Calculations on trigonal Hf5FeS6 in P-31m, no. 162 with HSE (remark: not the ground state; doubtful: the cell and its end members may not have kept one structure) yield an energy of mixing from HfS and FeS in the P63/mmc structure of -49.21 meV/atom. Calculations on trigonal HfFeS2 in P-31m, no. 162 with rSCAN (remark: not the ground state; doubtful: it includes the strain energy of another functional's geometry) yield an energy of mixing from HfS and FeS in the P63/mmc structure of -119.4 meV/atom.